[DFT (PBE)] orthorhombic scandium tantalate (ScTaO4) [No. 65], (100) slab, 6.7 Å film: EA = 5.60 eV
[DFT (PBE)] tetragonal hafnium titanate (HfTiO4) [No. 119], (100) slab, 3.9 Å film: EA = 3.59 eV
[DFT (PBEsol)] HgSe [P3221], (10-10) surface, 8.7 Å film: EA = 4.55 eV
[DFT (PBE)] SrF2, (111) film, about 10 Å thick, with H for the outermost F: EA = 1.21 eV